Compound; Symmetry; System; Theory; Result
La3YO6; R-3, rhombohedral; neutral vacant La site; r²SCAN; change in total supercell magnetisation on introducing a vacancy 1 μ_B
PbBiO(AsO4); C2/m, monoclinic; -; HSE; computed electronic band gap 3.75 eV